Ba7Fe(BO3)6 in R-3, no. 148
functional: r²SCAN+U
average on-site harmonic force constant for barium: 88 N/m
average on-site harmonic force constant for iron: 181 N/m
average on-site harmonic force constant for boron: 553 N/m
average on-site harmonic force constant for oxygen: 260 N/m

chalcopyrite MgSnP2
functional: r2SCAN meta-GGA
remark: signs depend on the cell's orientation
EO coefficient r63: -2.90 pm/V
EO coefficient r41: -2.80 pm/V

RhAsSe in P213
functional: r2SCAN meta-GGA
nearest-neighbour As–Se distance: 2.43 Å
nearest-neighbour Rh–As distance: 2.46 Å

RbVO3 in Pbcm, no. 57, valence-band holes
functional: r²SCAN+SOC
remark: The holes are so heavy that they may hop rather than move in bands, which the calculation assumes
thermopower at 300 K for a doping level of 1e+18 cm⁻³: 791 uV/K
thermopower at 300 K for a doping level of 1e+19 cm⁻³: 592 uV/K
thermopower at 300 K for a doping level of 1e+20 cm⁻³: 394 uV/K
thermopower at 300 K for a doping level of 1e+21 cm⁻³: 202 uV/K

InGaSb2 in I-42d, at 600 K
functional: r²SCAN+rVV10
median phonon mean free path for heat conduction: 170 nm
v_median of heat-carrying phonons: 2.1 km s⁻¹
median heat-carrier lifetime: 76 ps

SrAl4O7 in Pmn2_1, no. 31
functional: r2SCAN meta-GGA
powder SHG coefficient: 0.31 pm/V
largest second-harmonic generation d coefficient for all-parallel polarisations: 0.60 pm/V
Miller's delta: 0.067 pm/V

Be(H2PO2)2 in P4_12_12, no. 92
functional: r²SCAN+rVV10 and r²SCAN
remark: signs depend on the cell's orientation
piezoelectric coefficient d14: 1.8 pC/N

paraelectric hexagonal YGaO3, free carriers (electrons)
functional: HSE06+SOC
thermopower at 300 K for a doping level of 1e+18 cm⁻³: -365 uV/K
thermopower at 300 K for a doping level of 1e+19 cm⁻³: -177 uV/K
thermopower at 300 K for a doping level of 1e+20 cm⁻³: -53 uV/K

Mg(HSeO3)2·4H2O in C2/c, no. 15
functional: r²SCAN+rVV10
√⟨u²⟩ per Cartesian component for Mg at 298 K: 0.115 Å
√⟨u²⟩ per Cartesian component for H at 298 K: 0.187 Å
√⟨u²⟩ per Cartesian component for Se at 298 K: 0.126 Å
√⟨u²⟩ per Cartesian component for O at 298 K: 0.154 Å

GaO in P4_12_12, no. 92, 300 K
functional: r2SCAN meta-GGA
median phonon mean free path for heat conduction: 83 nm
v_median of heat-carrying phonons: 2.8 km s⁻¹
median heat-carrier lifetime: 27 ps

CaAsP2 in P-1, no. 2
functional: r2SCAN meta-GGA
average phonon frequency of the Ca atoms: 161 cm^-1
average phonon frequency of the As atoms: 159 cm^-1
average phonon frequency of the P atoms: 280 cm^-1

HfTe3 in P2_1/m, no. 11
functional: r2SCAN meta-GGA
resistivity temperature coefficient α at 300 K: 0.34 % per K
77 K resistivity: 25 μΩ·cm
resistivity of a 8 nm nanowire along the most favorable of the three axes at 300 K: 65 μΩ·cm
electronic mean free path λ at T = 300 K weighted by contribution to the current: 3.4 nm
Drude relaxation time at 300 K: 4.8 fs
electronic thermal conductivity LσT at 300 K (Wiedemann–Franz): 6.1 W/mK

ZnTe in F-43m, no. 216, valence-band holes
functional: r²SCAN+SOC
maximum PF/τ at 900 K with a Seebeck coefficient of at least 100 μV/K in magnitude: 32 ×10¹⁰ W/(m K² s)

Cu2MgRh4S8 in R-3m, no. 166
functional: HSE06+SOC
intrinsic electrical conductivity in the a direction divided by the relaxation time at 600 K: 0.0017 ×10¹⁸ per Ω m s
intrinsic electrical conductivity in the a direction divided by the relaxation time at 900 K: 0.063 ×10¹⁸ per Ω m s
ratio of c-axis electrical conductivity to relaxation time at 600 K without doping: 0.0022 ×10¹⁸ per Ω m s
ratio of c-axis electrical conductivity to relaxation time at 900 K without doping: 0.083 ×10¹⁸ per Ω m s

2H-MoSe2
functional: r²SCAN+rVV10
ω_max: 355 cm^-1
phonon band center: 204 cm^-1
equivalent Debye temperature for the first phonon frequency moment: 392 K
largest gap in the phonon spectrum: 31 cm^-1
zero-point vibrational energy: 38.0 meV per atom
mass-specific isochoric heat capacity at 298 K: 0.269 J g⁻¹ K⁻¹

Mg14ZnNiO16 in Pmmm, no. 47
functional: r²SCAN+U
u_rms(Mg) along a at 298 K: 0.063 Å
Mg rms displacement from equilibrium along b, ⟨u_b²⟩^(1/2), at 298 K: 0.063 Å
u_rms,∥c(Mg, 298 K): 0.063 Å
u_rms(Zn) along a at 298 K: 0.064 Å
Zn rms displacement from equilibrium along b, ⟨u_b²⟩^(1/2), at 298 K: 0.067 Å
u_rms,∥c(Zn, 298 K): 0.066 Å